First-principles data

Compound & Space group & Case & Method & Remark & Result & experiment \\
\hline
Cd1 Cl2 O1 Pb1 & P2$_{1}$/c, monoclinic & - & PBEsol & - & calculated energy gap 3.24 eV & - \\
Ta3Nb2VC6 & P3m1 & Sc substituting for Ta (site 2 of 3), 1 in 12 & r2SCAN+SOC & doubtful: it includes the strain energy of another functional's geometry & substitutional energy -1.04 eV & - \\
In1 Mg14 Sn1 & P4/mmm, tetragonal & neutral magnesium vacancy (site 1 of 5), 32-atom cell, from the pure elements & r2SCAN & doubtful & E$_{form}$ 0.77 eV & - \\
CuSO4 & P-42c & neutral Cu vacancy, 24-atom cell & HSE06 & - & electronic density of states near the Fermi level (within about 0.4 eV) 0.000 states/eV per atom; total magnetization of the cell 5 μ_B; largest on-site spin moment 0.990 μ_B & - \\
Zr2V2CuAg3Ga8 & Fmm2 & - & HSE06 & doubtful: the cells may be in different spin or electronic states, so their differences needn't come from the stated change & mean atomic volume 16.9 Å³ per atom & - \\
ordered Cd$_{0.8}$Zn$_{0.2}$S$_{0.8}$Te$_{0.2}$ & Imm2, orthorhombic & - & Stillinger-Weber (force field) & without LO-TO splitting & highest-frequency Γ mode without LO–TO splitting 427 cm⁻¹ & - \\
Ge2 Ir1 La1 (001) surface & Cmcm, orthorhombic & 4.4 Å film & PBEsol & - & workfunction 3.82 eV & - \\
Ga2 O4 Zn1 & Imma, orthorhombic & magnesium at the zinc position, 1 in 4 & PET-MAD-S 1.6 (machine-learned potential) & - & substitutional energy -2.98 eV & - \\
ordered PtS$_{0.5}$SeTe$_{0.5}$ & Pm, monoclinic & antimony at the tellurium position (site 2 of 2), 1 in 4 & MS0 & doubtful: it includes the strain energy of another functional's geometry & substitutional energy 0.15 eV & - \\
Al1 Cr4 (110) surface & I4/m, tetragonal & 4.5 Å film & PET-OMat-S (machine-learned potential) & - & specific surface energy 3.32 J/m^2 & - \\
Ni2 Si1 (100) surface & P4/nmm, tetragonal & 15.3 Å film & HSE03 & - & calculated energy gap 0.00 eV & bulk Ni2 Si1 (Pnma): band gap 0 eV (metallic, no gap) \\
F2 Mg1 Mn2 O8 P2 & P1, triclinic & - & PBEsol & - & largest on-site spin moment 3.353 μ_B & - \\
In5 Nb2 (100) surface & P4/mbm, tetragonal & 15.0 Å film & rev-vdW-DF2 & doubtful: it includes the strain energy of another functional's geometry & specific surface energy 1.46 J/m^2 & - \\
O4 Pt1 Ru1 & P2$_{1}$/c, monoclinic & - & r2SCAN & - & unit-cell parameter a 5.502 angstrom; b-axis lattice constant 4.495 angstrom; unit-cell parameter c 5.505 angstrom & - \\
Mg4Rh2SnGe & P-6m2 & (11-20) surface, 11.0 Å film & r2SCAN & - & specific surface energy 1.13 J/m^2 & - \\
Cd5HgO6 & C2/m & (010) surface, 5.0 Å film & HSE06 & - & electronic density of states near the Fermi level (within about 0.2 eV) 0.245 states/eV per atom & - \\
In2BiSe & Fddd & - & BEEF-vdW & - & calculated energy gap 0.00 eV & - \\
O3 Sc1 V1 & Pnma, orthorhombic & neutral fluorine interstitial, 40-atom cell, from the pure elements & HSE06 & doubtful: it includes the strain energy of another functional's geometry & E$_{form}$ -0.54 eV & - \\
In2Ga4P3As3 & P-4m2 & neutral H interstitial, 24-atom cell, from the pure elements & r2SCAN & - & E$_{form}$ 1.76 eV & - \\
Ag3 Au12 Ti1 & P4/mmm, tetragonal & neutral silver vacancy (site 1 of 2), 32-atom cell & PBEsol+DMFT & - & max. long-lived d moment (PM state) 0.860 μ_B; largest instantaneous d-electron local moment 1.780 μ_B & - \\
C2 Ga2 Ta1 Ti3 & P3m1, trigonal & - & PBEsol & - & mean atomic volume 13.5 Å³ per atom & - \\
Cs2 Pd1 Sb2 & Cmcm, orthorhombic & - & r2SCAN & - & mean atomic volume 40.1 Å³ per atom & - \\
Ga2 Mn1 S2 Se2 & P1, triclinic & neutral selenium on the sulfur site (site 1 of 2), 35-atom cell & r2SCAN+rVV10 & - & total magnetization of the cell 25 μ_B; largest on-site spin moment 4.399 μ_B & - \\
A15 Nb$_{3}$Ir & - & manganese at the niobium position, 1 in 24 & BEEF-vdW & doubtful: it includes the strain energy of another functional's geometry & substitutional energy 0.58 eV & - \\